Computed values

Q: What does HSE06 on r2SCAN+rVV10 geometries give for HfO2:La,Si (antipolar Pbca, La = 12.5% of cations, Si = 6.25% of cations, compensating V_O = 3.12% of O sites) (stress-free, Hf26La4Si2O62 SQS supercell, one configuration) (remark: not checked against measurements)?
A: The highest filled level relative to the polar Pca21 phase's (aligned at the anions) is -0.01 eV and the lowest empty level relative to the polar Pca21 phase's (aligned at the anions) is -0.12 eV.

Task: estimate the HSE06 on r2SCAN+rVV10 geometries result for antipolar orthorhombic (Pbca) HfO2 with Al on 12.5% of the cation sites and W on 6.25% of the cation sites (stress-free, one quasi-random Hf26Al4W2O64 cell) (remark: not checked against measurements).
Answer: highest filled level relative to the polar Pca21 phase's (aligned at the anions) 0.05 eV and lowest empty level relative to the polar Pca21 phase's (aligned at the anions) 0.02 eV

Task: estimate the HSE06 on r2SCAN+rVV10 geometries result for antipolar orthorhombic (Pbca) ZrO2 with Sc on 6.25% of the cation sites, compensating vacancies on 1.56% of the O sites and uncompensated vacancies on 3.12% of the O sites (stress-free, one quasi-random Zr30Sc2O61 cell) (remark: not checked against measurements).
Answer: highest filled level relative to the polar Pca21 phase's (aligned at the anions) -0.01 eV and lowest empty level relative to the polar Pca21 phase's (aligned at the anions) -0.13 eV

Q: What does HSE06 on r2SCAN+rVV10 geometries give for co-substituted antipolar Pbca-Hf0.5Zr0.5O2 with La at a cation fraction of 3.12% and F at an anion fraction of 1.56% (stress-free, Zr16Hf15LaO63F SQS supercell, one configuration) (remark: not checked against measurements)?
A: The highest filled level relative to the polar Pca21 phase's (aligned at the anions) is -0.03 eV and the lowest empty level relative to the polar Pca21 phase's (aligned at the anions) is -0.18 eV.

Q: What does HSE06 on r2SCAN+rVV10 geometries give for ZrO2:La,W (6.25 and 3.12 cat%, respectively) in the monoclinic P21/c phase (stress-free, Zr29La2WO64 SQS supercell, one configuration) (remark: not checked against measurements)?
A: The highest filled level relative to the polar Pca21 phase's (aligned at the anions) is -0.02 eV and the lowest empty level relative to the polar Pca21 phase's (aligned at the anions) is -0.06 eV.

Q: What does HSE06 on r2SCAN+rVV10 geometries give for S-doped monoclinic Hf0.5Zr0.5O2 (P21/c) with S on 6.25% of anion sites (stress-free, Hf16Zr16O60S4 SQS supercell, one configuration) (remark: not checked against measurements)?
A: The highest filled level relative to the polar Pca21 phase's (aligned at the anions) is 0.38 eV and the lowest empty level relative to the polar Pca21 phase's (aligned at the anions) is 0.02 eV.